Simulation summary

compound; symmetry; system; theory; remark; electron affinity χ [eV]
monoclinic Cu2SiSe3; #9; (010) surface, 17.4-Å-thick slab; PBEsol; -; 4.81
monoclinic PdGdKO3; #12; (100) surface, 18.8-Å-thick slab; HSE06; -; 1.78
InGa4AlSb6; Cm; (010) surface, 19.6 Å film; HISS+SOC; -; 3.72
Bi5SbSe3Te6; -; neutral Se-on-Te antisite (site 4 of 6) in a sheet, 30-atom cell; r2SCAN; doubtful; 4.75
Mo4TiS8Se2; -; Fe-on-Mo substitution (site 2 of 4) in a sheet, 1 in every 8 substituted; HSEsol; doubtful: the run may have ended in a false, metastable or unconverged electronic or spin state; 5.00
trigonal Ag2CaS2; #164; (11-20) surface, 10.3-Å-thick slab; WC; -; 3.91
Sr4HgPb2; R-3m; (11-20) surface, 8.5 Å film; HSE12; -; 2.88
monoclinic SbVO4; #14; (001) surface, 5.2-Å-thick slab; WC; not the ground state; 4.67
Hf3Zr2S9Te; Cm; sheet, 1 layer; HSE06+D3; -; 4.90
monoclinic UB2O6; #15; isolated sheet, 1 monolayer; EV93; -; 5.00
orthorhombic Cu2GeS3; #43; (010) surface, 11.2-Å-thick slab; r2SCAN; -; 4.42
monoclinic ordered GaP0.5Sb0.5; #8; (010) surface, 8.2-Å-thick slab; r2SCAN; -; 3.97
Ca2In2S5; P-3m1; sheet, 2 layers; HSE06+D3; -; 4.48
monoclinic GaIn4As4Sb; #8; (010) surface, 8.6-Å-thick slab; HISS; -; 3.72
tetragonal PuOBr; #129; (100) surface, 10.1-Å-thick slab; HSEsol; doubtful; 2.05
WMoSe2Te2; -; sheet; r2SCAN; -; 3.90